free-standing (112) slab of tetragonal (P42/nmc) HfO₂ with 8 cation layers, indices for (a, b, c) = (3.6, 3.6, 5.2) Å, substitutional NH on O sites, 1 per 36 Å² on each side | LDA on r2SCAN+rVV10 geometries (remark: not checked against measurements; it may have no barrier to the lower form; only metastable) | surface energy per unit area (mean of both faces, relative to the crystal and free NH3 and H2O at 0 K) 2.32 J/m2 | E_rel w.r.t. bulk monoclinic P21/c, NH₃(g) and H₂O(g) at 0 K 773.8 meV per cation | E_sub per O replaced by NH (referenced to the clean slab, NH₃ consumed, H₂O formed, negative if favored) 0.933 eV
M-phase (P21/c) ZrO₂ (111) film with 3 layers of metal ions and vacuum on both sides, pristine surfaces, 2D lattice optimized, areas of the initial as-cut cell | HSE06 on r2SCAN+rVV10 geometries (remark: not checked against measurements) | surface energy per unit area (mean of both faces) 1.12 J/m2 | relative energy with the bulk monoclinic (P21/c) phase set to zero 576.6 meV per cation | absolute difference in E_vac between the top and bottom surfaces 0.00 eV